DFT results

## Ca3YFe4Sn12 (Pm-3n)
r²SCAN results
cell volume per atom: 22.8 Å3/atom

## CoTiN$_2$ (P3m1, No. 156)
r²SCAN results
net magnetic moment μ: 0.00 μ_B/atom

## SrScIO$_6$ (P312, No. 149)
r²SCAN results
theoretical bandgap energy: 3.20 eV

## CaNiScO$_4$ (P2/c, No. 13)
HSE06 results
cell volume per atom: 12.6 Å3/atom